{"compound": "NaUSb₂S₆", "space_group": "R3", "method": "r²SCAN+rVV10", "magnetic moment per atom [μB per atom]": 0.10}
{"compound": "Sr₃In₂Al", "space_group": "Pnma", "method": "DFT (r2SCAN)", "density of states at the Fermi level [per eV per atom]": 0.52}